Compound  Symmetry  System  Functional  Remark  Result  experimental value
Li4Cl3F  Pm-3m  -  r²SCAN+D3(BJ)-ATM  -  mean atomic volume 14.6 Å³ per atom  -
RuFe2Ni  P4/mmm  (110) surface, 6.3 Å film  DFT (PBEsol)  -  net magnetization 1.89 μB per atom  -
FePt2Hg  P4/mmm  -  SevenNet-0 (machine-learned potential)  -  mean atomic volume 16.2 Å³ per atom  -
hP12-WB2  P6_3/mmc  -  PBEsol+SOC  -  DOS near E_F (about ±0.4 eV) 0.276 states/eV per atom  -
β-ZrSi(110) surface  -  10.5 Å film  DFT (PBEsol)  -  DOS near E_F (about ±0.2 eV) 0.708 states/eV per atom  -
CSi5  P3m1  neutral Si vacancy (site 5 of 5), 24-atom cell, Si-rich  DFT (PBEsol)  -  defect formation energy 2.10 eV  -
Cd2HgSTe2  Imm2  (010) surface, 8.9 Å film  HSE06@PBE  -  electron affinity 4.29 eV  -
Y2Sc3N5  C2/m  Hf substituting for Sc (site 1 of 2), 1 in 9  PET-MAD-S 1.6 (machine-learned potential)  -  substitution energy E_sub -0.39 eV  -
In4Se3S  P3m1  neutral point defect V(In) (site 1 of 4), 32-atom cell  DFT-LDA  doubtful  total spin magnetic moment of the cell 0.000 Bohr magnetons; maximum local spin moment 0.000 Bohr magnetons  -
Cs2CoNiCl6  P-3m1  -  DFT (PBEsol)  -  maximum local spin moment 2.503 Bohr magnetons  -
CdZnSeTe(11-20) surface  P3m1  6.5 Å film  DFT (PBE)  -  electron affinity 3.86 eV  -
FePtNi  P3m1  -  DFT (PBEsol)  -  cell length a 2.642 angstrom; c 6.250 angstrom  -
LiZn  -  slab model of the (001) surface, about 7 Å thick, with Mg for the outermost Li  r2SCAN meta-GGA  -  WF 3.48 eV  -
CdSiAs2  -  slab model of the (11-20) surface, about 8 Å thick (on the ordered crystal's own axes), with Bi for the outermost As  PW91  -  calculated minimum direct band gap 0.411 eV  -
AlInO3  R3c  -  SevenNet-l3i5 (machine-learned potential)  -  Hill-averaged shear modulus G_H 91.92 GPa; Hill Young's modulus E_H 233.1 GPa; frequency of the highest optical mode at Γ in the computed cell 668.5 cm-1; mixing energy relative to In2O3 and Al2O3 in the R-3c structure 58.16 meV/atom; polycrystalline Poisson's ratio ν (Hill average) 0.268; polycrystalline longitudinal sound velocity 6.969 km/s  -
rocksalt GaN(001) surface  Fm-3m  12.7 Å film  DFT (PBEsol)  -  surface energy 1.06 J m-2  -
alpha-quartz GeO2(0001) surface  P3_221  5.8 Å film  DFT (PBE)  -  average nearest-neighbor distance ⟨d_NN⟩ 1.729 angstrom; slab thickness between the outermost nuclei 5.108 angstrom; shortest interatomic distance d_min 1.662 angstrom  -
K2Na3Br5  I4/mmm  point defect Cs(K), 1 in 10  r2SCAN meta-GGA  -  cell length a 4.487 angstrom; c 30.99 angstrom; avg. dopant–NN distance (6 neighbors) 3.398 angstrom; relative change in volume per atom 1.986 %  -
SnSiS2Se2  C2  -  PBEsol+D3(BJ)  doubtful  electron effective mass 0.31 m₀  -
Ga2AlAsSb2(100) surface  Imm2  4.3 Å film  PBEsol+D3(BJ)  -  E_vac − E_VBM 4.93 eV  -
NbW2CN2  C2  -  revPBE  -  DOS near E_F (about ±0.4 eV) 0.276 states/eV per atom  -
Na  Pm-3n  -  PBE+rVV10L  -  DOS near E_F (about ±0.4 eV) 0.478 states/eV per atom  -
ThSiO4  -  slab model of the (110) surface, about 13 Å thick, with Se for the outermost O  r2SCAN meta-GGA  -  E_vac − E_VBM 5.73 eV  -
cubic SrF2  Fm-3m  (110) surface, 6.1 Å film  r2SCAN meta-GGA  -  surface energy 0.67 J m-2  SrF2 (fluorite, Fm-3m): surface energy = 0.356 J/m² (controlled cleavage)
Ti4C3N(11-20) surface  R-3m  7.6 Å film  DFT (PBE)  -  DOS near E_F (about ±0.2 eV) 0.334 states/eV per atom  -
PdNiSi2(010) surface  Pmc2_1  17.5 Å film  PET-OMat-S (machine-learned potential)  -  surface energy 1.52 J m-2  -
zincblende SnGe(110) surface  -  8.8 Å film, hydrogen-capped  r2SCAN meta-GGA  doubtful: it includes the strain energy of another functional's geometry  surface formation energy with respect to the bulk and H2 molecules 0.418 J m-2  -
C2As2Te  P-3m1  neutral point defect V(C), 35-atom cell, from the pure elements  rSCAN  doubtful: it includes the strain energy of another functional's geometry  defect formation energy -1.59 eV  -
PbSb2Te4  R-3m  point defect Cl(Te) (3-fold site), 1 in 16  SevenNet-0 (machine-learned potential)  doubtful: it includes the strain energy of another functional's geometry  substitution energy E_sub -0.82 eV  -
AgAl  R-3m  neutral Ag-on-Al antisite, 32-atom cell  DFT (PBE)  -  DOS near E_F (about ±0.4 eV) 0.334 states/eV per atom  -
orthorhombic BaF2(010) surface  -  6.2 Å film  DFT (PBEsol)  doubtful: it includes the strain energy of another functional's geometry  surface energy 0.62 J m-2  BaF2 (Fm-3m): surface energy = 0.28 J/m² (experimental)
Al3V3C4O4  Pm  neutral point defect v(V) (next to 2 C and 3 O), 28-atom cell  r2SCAN meta-GGA  -  DOS near E_F (about ±0.4 eV) 0.112 states/eV per atom; spin polarization near E_F 46.60 %; total spin magnetic moment of the cell 2.995 Bohr magnetons; maximum local spin moment 0.969 Bohr magnetons  -